Calculated properties

Formula; Space group; System; Theory; Remark; Result
gaseous AlClBr; -; name: bromochloroaluminium; CCSD(T)//ωB97X-D3(BJ); -; adiabatic ionization energy 7.68 eV
aqueous cleavage of the Si-O bond of Si(CH(CH3)2)(OH)2-OSiH3 (a cluster model of a low-k film or a silane's monolayer) by HF2⁻; -; 3 extra explicit H2O, [etchant] = 1 M, associative pathway; r2SCAN-D4/SMD//B3LYP-D4; "this method missed its lab check; the change with temperature is unreliable"; log10 of the Eyring rate per bond in s⁻¹ (80 °C, 1 mol/L of etchant) 3.0
a-Al₂O₃ (7.2 OH/nm²); -; "reaction O-H* + AlMe2(OiPr) → O-AlMe(OiPr)* + CH4 (AlMe2(OiPr) = isopropoxodimethylaluminium) at a full inhibitor layer of acetic acid (bound by AcOH + OH* → C2H3O2* + H2O; 5.4 per nm²), less one molecule per cell,, cell footprint 1.11 nm², gas pressure set to 10 Pa"; transition-state theory on ωB97M-V//r2SCAN+rVV10; "not checked against measurements; one patch of a glass that a learned potential made; the reference layer relaxed to a lower form; the slab has a lower form; with estimated vibrations"; "Arrhenius activation energy of the reaction from the adsorbed state (250 °C) 1.55 eV; log10 of the rate constant of the reaction from the adsorbed state in s⁻¹ (250 °C) -1.4; log10 of the reverse rate constant in s⁻¹ (250 °C) 5.5; log10 of the reaction probability per collision (250 °C) -6.6"
a-TiO₂ (4.1 OH/nm²); -; "reaction O-H* + Ru(EtCp)2 → O-Ru(EtCp)* + EtCpH (Ru(EtCp)2 = bis(ethylcyclopentadienyl)ruthenium) at a full inhibitor layer of acetic acid (bound by AcOH + OH* → C2H3O2* + H2O; 4.1 per nm²), less one molecule per cell,, cell footprint 1.46 nm², gas pressure set to 10 Pa"; transition-state theory on r2SCAN+rVV10; "not checked against measurements; an unconfirmed saddle; one patch of a glass that a learned potential made; the separated products may be too high; with estimated vibrations"; "log10 of the net rate per site in s⁻¹, ignoring competing reactions (150 °C) -14.8; log10 of the net rate per site in s⁻¹, ignoring competing reactions (250 °C) -12.7; log10 of the net rate per site in s⁻¹, ignoring competing reactions (350 °C) -10.7"
loss of one F atom from adsorbed MoF₂ to the Mo(110) surface, leaving MoF* and F*, at a nitrogen precoverage of 8.0 atoms per nm²; -; lateral cell area: 1.12 nm²; RPBE//rev-vdW-DF2; "the surface itself rearranges; only an estimate, as no saddle converged; the top lies below the separated reactants or products"; "activation barrier from the adsorbed reactant 0.30 eV; reverse activation barrier from the separately adsorbed products -0.01 eV; energy of the transition state less that on the clean surface, both relative to the gas -0.49 eV"
Si; -; Sc interstitial (Scᵢ), charge +1, spin 1, about C3v symmetry, nucleus: Si with 4 Si at 2.32 to 2.35 Å, 4.83 Å from the atom with the most spin, mean of 3 alike; PBEsol on HSE06 geometries; the ground state is unsure; net spin on the atom (in its Voronoi cell) 0.009 electrons
a-InGaZnO₄ (low density, 5.53 g/cc); -; "O atom (bonded to 2 In, 1 Ga and 1 Zn; 3.53 Å from the defect) at an O vacancy (charge +2; the missing O was bonded to 2 In and 2 Zn; nearest metals In at 2.0 Å, Zn at 2.5 Å, In at 2.6 Å, Zn at 3.1 Å and Zn at 3.3 Å)"; r2SCAN; "such values missed their lab check; a learned potential made the glass; includes a lasting rearrangement of the glass"; "quadrupole coupling C_Q of ¹⁷O -1.60 MHz; field-gradient asymmetry η 0.89"
SiO₂/4H-SiC(11-20) structure after nitridation; -; "Si atom (bonded to 3 O at 1.61 to 1.65 Å and 1 C at 1.91 Å; 0.7 Å into the amorphous SiO2 from the interface) in a stack"; HSE06 ΔSCF; "atoms' shifts narrowly missed their lab check; one small model of the interface; the frozen core made Si's shifts 12% too large in test molecules; includes this model's interface dipole"; core-level Si 2p binding-energy shift (relative to the mean line inside the 4H-SiC) 1.95 eV
α-cristobalite SiO2(101) with 4.9 single silanols per nm²; -; reaction O-H* + B(OEt)3 → O-B(OEt)2* + EtOH (first ligand exchange), 1.63 nm² cell; transition-state theory on ωB97M-V//r2SCAN+rVV10; "r2SCAN+rVV10 missed its lab check on barriers; a higher saddle may lie on the way"; "log10 of the rate constant of crossing the barrier in s⁻¹ (from the adsorbed state, 100 °C) -2.1; log10 of the rate constant of crossing the barrier in s⁻¹ (from the adsorbed state, 200 °C) 0.7; log10 of the rate constant of crossing the barrier in s⁻¹ (from the adsorbed state, 300 °C) 2.6; log10 of the rate constant of crossing the barrier in s⁻¹ (from the adsorbed state, 400 °C) 3.8"
reaction Ni(CH3CH(CH2)CH3)(tmeda)Cl* → Ni(tmeda)Cl* + CH3CH(CH2)CH3* on Al/Ni-terminated NiAl(110); -; tmeda: tetramethylethylenediamine; r2SCAN+rVV10//rev-vdW-DF2; the same calculation in rev-vdW-DF2 missed its lab check; activation barrier from the adsorbed reactant 0.92 eV
Ir(CH₂CHCH₂)(CO)₃* on Ir(211); -; -; optB88-vdW//rev-vdW-DF2; "the same calculation in rev-vdW-DF2 missed its lab check; some starts fell apart, so it may be short-lived"; "adsorption energy (negative if bound) -3.83 eV; formation energy (against Ir(s), CH4(g), H2O(g) and H2(g)) 5.55 eV"
4H-SiC; P63mc; interstitial Pt, net spin 0 μB at charge 0 and 1 μB at charge -1; DD-r2SCAN; "from an extrapolated curve; such barriers missed their lab check, and real ones can be far lower"; "classical capture barrier from the configuration-coordinate curves (electron capture at charge 0) 0.01 eV; Marcus capture barrier (electron capture at charge 0) 0.01 eV; Marcus capture barrier (hole capture at charge -1) 1.49 eV"
amorphous In-Ga-O (In:Ga = 1:1) containing one interstitial O₂ molecule; -; -; DD-PBE0; "a learned potential made the glass; not checked against measurements, and a related check on crystals missed"; standard deviation over sites beside voids of the effective correlation energy U 0.54 eV
[Fe(NH₃)₆]³⁺(aq); -; octahedral, S = 1/2; ωB97M-V/SMD//B3LYP-D4 with no outer waters; -; "HOMO energy -11.387 eV; LUMO energy (may be a diffuse state) -0.669 eV; continuum solvation energy -1832.6 kJ/mol; dipole moment (about the center of mass) 0.09 D"
the aqueous equilibrium [MoO2(H2PO4)(OH)(H2O)2] ⇌ [MoO2(HPO4)(OH)(H2O)2]⁻ + H⁺; -; ligand, in any protonation state: phosphate; PBE0-D3(BJ)/SMD//B3LYP-D4 with no outer waters and a literature proton hydration energy; "the same calculation in ωB97M-V/SMD missed its lab check; the method's mean absolute error on like measurements is 4.1 log units"; pKa at 25 °C -0.2
P21/c Hf₀.₅Zr₀.₅O₂ co-doped with 12.5% Nb on the cation sublattice and 6.25% N on the anion sublattice; -; 0 GPa, Hf₁₄Zr₁₄Nb₄O₆₀N₄ quasirandom supercell, single configuration; LDA; -; "mean static permittivity (at fixed strain) 20.5; lowest principal static permittivity (at fixed strain) 16.3; middle principal static permittivity (at fixed strain) 22.1; highest principal static permittivity (at fixed strain) 23.0"
one F atom on free-standing pristine monolayer h-BN; -; -; rev-vdW-DF2 on r2SCAN+rVV10 geometries; "r2SCAN+rVV10 missed the one such barrier measured; bonds of the sheet break open; partly strain, at r2SCAN+rVV10's lattice constant"; "energy relative to the free atom (at the transition state for passing through) 3.41 eV; energy relative to ½ F2 (at the transition state for passing through) 4.59 eV"
surface reaction Ti(CH₃)₂(ads) → Ti(CH₂)(CH₃)(ads) + H(ads) on C49-TiSi₂(021) with Si termination (lattice parameters a < c < b); -; -; harmonic transition-state theory on RPBE//rev-vdW-DF2; the barrier may be far too high, as the path may not begin at the reactant's lowest pose; log10 of the backward rate constant in s⁻¹ (300 °C, per site at unit coverages) 4.3
Ni3Ga; Pm-3m; slip by 1/2[110] on (001), between atomic planes 1.77 Å apart; LDA on r2SCAN geometries; not checked against measurements; "unstable stacking fault energy (relaxed only along the normal) 1149 mJ/m²; fault energy after the whole slip (relaxed only along the normal) -46.9 mJ/m²"
a-HfO₂ (6.7 OH/nm²); -; reaction OH* + benzotriazole → C6H4N3* + H2O, cell footprint 1.19 nm², gas pressure set to 10 Pa; transition-state theory on rev-vdW-DF2//r2SCAN+rVV10; "this method missed its lab check on sticking probabilities; a lower path may exist; one patch of a glass that a learned potential made; other bonds change too; the product can fall back, so it assumes a further step that takes 1 s"; "log10 of the net rate per site in s⁻¹, ignoring competing reactions (150 °C) -3.4; log10 of the net rate per site in s⁻¹, ignoring competing reactions (250 °C) -3.9; log10 of the net rate per site in s⁻¹, ignoring competing reactions (350 °C) -2.9; log10 of the net rate per site in s⁻¹, ignoring competing reactions (450 °C) -2.1"
aqueous reaction HF + H14Si9 (SMILES [SiH2]1[SiH]2[SiH2][SiH]3[SiH2][SiH]1[SiH2][SiH]3[SiH2]2) → H15FSi9 (SMILES F[SiH]1[SiH2][SiH]2[SiH2][SiH2][SiH2][SiH]([SiH2]1)[SiH2]2); -; pure water as a continuum only, non-dissociated solutes at 1 mol/L; ωB97M-V/SMD//B3LYP-D4; "checked against only a few measurements; the continuum hydrates HF too weakly"; "Gibbs energy of reaction at 25 °C -72.1 kJ/mol; electronic energy of reaction -100.7 kJ/mol"
wurtzite AlN co-doped with Mg (8.33% of cation sites) and Si (8.33% of cation sites); -; (0001) film, ε_xx = ε_yy = -1%, single SQS cell (Al₄₀Mg₄Si₄N₄₈); r2SCAN; not checked against measurements; longitudinal sound speed along c at open circuit 11.16 km/s
amorphous In-Ga-Zn oxide (In:Ga:Zn = 1:1:2); -; O atom (bonded to 1 In and 3 Zn at 1.96 to 2.12 Å), defect-free, quenched sample 5; HSE06 on r2SCAN geometries; "such values missed their lab check; a learned potential made the glass"; quadrupole coupling C_Q of ¹⁷O 4.15 MHz
e + MgCl(OH) → Cl + Mg(OH)+ + 2e (dissociative ionization, gas phase); -; -; ωB97M-V//ωB97X-D3(BJ); not checked against measurements; thermochemical threshold energy at 0 K 12.20 eV
gas-phase reaction Mg(NMe2)2 + NH3 → Mg(NH2)(NMe2) + HNMe2; -; -; PBE0-D3(BJ); -; "magnitude of the transition state's imaginary frequency 1177 cm-1; N-H distance in the transition state (breaking bond) 1.268 Å; Mg-N distance in the transition state (breaking bond) 2.056 Å; N-H distance in the transition state (forming bond) 1.367 Å; Mg-N distance in the transition state (forming bond) 2.064 Å"
the gas-phase dissociative electron attachment e⁻ + SiHFClBr → SiFClBr⁻ + H; -; -; r2SCAN-D4//ωB97X-D3(BJ); not checked against measurements; thermochemical threshold energy at 0 K 1.06 eV
gaseous Fe(CO)3; -; name: tricarbonyliron; ωB97M-V//ωB97X-D3(BJ); -; "Fe 3d share of the orbital emptied by vertical ionization 84 %; C 2p share of the orbital emptied by vertical ionization 8 %; O 2p share of the orbital emptied by vertical ionization 7 %; root-mean-square radius of the orbital emptied by vertical ionization 1.2 Å"
reaction Ru(dmpd)* + O* → Ru* + CH3C(CH2)CHC(CH3)CH2O* on Ru(10-11); -; dmpd: 2,4-dimethylpentadienyl; rev-vdW-DF2; "the saddle is only one stage's, and another may be higher; a much lower path may exist; DFT didn't follow the whole path"; "Ru-C distance in the transition state (breaking bond) 2.17 Å; C-O distance in the transition state (forming bond) 2.06 Å; magnitude of the transition state's imaginary frequency (rigid slab) 343 cm-1; net Bader charge on the adsorbate in the transition state -1.00 e; zero-point correction to the forward barrier -0.06 eV"
substitutional Sc on the Al site at the 180° domain wall lying in the (21-30) plane of wurtzite AlN; -; IDB* domain wall, kink-to-kink distance 2½ cells, step carried by the kinks already present, charge state q = 0, planar defect density of 1 per 82 Å² of wall; r2SCAN+rVV10; -; "shortest bond of Sc (at its best place at the wall) 2.03 Å; Bader charge of Sc (at its best place at the wall) 1.89 e; shortest bond of Sc (in its preferred domain) 2.04 Å; Bader charge of Sc (in its preferred domain) 1.88 e"
gas-phase reaction C6H5NH2 + Si(NH2)(OSiH3)3 → NH3 + Si(OSiH3)3(NHC6H5); -; "second reactant: a molecular model of an amino group on oxide; surface modeled: silicon oxynitride"; ωB97M-V//ωB97X-D3(BJ); not checked against measurements; "reaction enthalpy at 298 K -8.5 kJ/mol; Gibbs energy of reaction at 100 °C and 1 bar 9.0 kJ/mol; Gibbs energy of reaction at 200 °C and 1 bar 14.4 kJ/mol; Gibbs energy of reaction at 300 °C and 1 bar 20.1 kJ/mol; Gibbs energy of reaction at 400 °C and 1 bar 25.8 kJ/mol"
a-InGaZnO (In:Ga:Zn = 1:3:2); -; Zn atom (bonded to 5 O at 1.95 to 2.32 Å), defect-free, melt-quenched sample 4; HSE06 on r2SCAN geometries; "such values missed their lab check; a learned potential made the glass"; quadrupole coupling C_Q of ⁶⁷Zn 22.2 MHz
2H-MoSe₂; P6₃/mmc; substitutional P impurity at the Mo site (P_Mo); r2SCAN+rVV10 with HSE06 band edges; "a less sure level; such peaks were too low in GaN; this method missed its lab check on levels"; emission peak if radiative (electron capture at charge 0) 0.84 eV